Simulation summary

r2SCAN+U predicts that Cu2Sr4O7 [C2/m, monoclinic] (temperature: 300) has a maximum directional κL at 300 K from the r2SCAN+U phonon Boltzmann transport equation of 3.80 W/(m K), an average κL at 300 K without isotope scattering (r2SCAN+U, phonon BTE) of 3.14 W/(m K), a four-phonon contribution to the total scattering rate of heat-carrying phonons at 300 K (BTE, r2SCAN+U) of 8.7 %, a r2SCAN+U BTE phonon MFP at 50% thermal conductivity accumulation at 300 K of 17.3 nm, a r2SCAN+U phonon thermal conductivity in the a direction at 300 K from Boltzmann transport theory of 3.66 W/(m K) and a lattice thermal conductivity along the b axis at 300 K (BTE, r2SCAN+U) of 3.57 W/(m K). HSE06 gives ordered Mg0.25Zn0.75Se [I-42m, tetragonal] a magnetic moment per atom of 0.0 μB per atom. r2SCAN with the coupling to phonons gives Ti4MgN5 [I4/m, tetragonal] a linear specific heat coefficient at the r2SCAN level of 8.88 mJ/(mol K²). r2SCAN predicts that ZnMg2O3 [Immm, orthorhombic] has an electronic contribution to the dielectric constant from r2SCAN of 3.51. Boltzmann equation in r2SCAN gives U3Pb8Te5O32 [P-1, triclinic] a relative coherence contribution to the lattice thermal conductivity at 300 K (BTE, r2SCAN) of 29.82 %, a κph anisotropy (most conductive over least conductive direction) at T = 300 K in r2SCAN of 1.14, a lattice thermal conductivity along the least conductive direction at 300 K (r2SCAN) of 1.48 W/(m K), a mean relative phonon linewidth at 300 K (r2SCAN) of 2.9 % and an average κL at 300 K (BTE, r2SCAN) of 1.56 W/(m K). r2SCAN+rVV10 gives AlCaSiH [P3m1, trigonal] a magnetic moment per atom of 0.0 μB per atom. r2SCAN+rVV10 predicts that inverse perovskite SnLa3N has a cell volume per atom of 26 Å³/atom. r2SCAN+rVV10 gives AgCd2AlS4 [I-42m] a r2SCAN-BTE phonon thermal conductivity at 300 K, maximised over all directions of 2.01 W/(m K).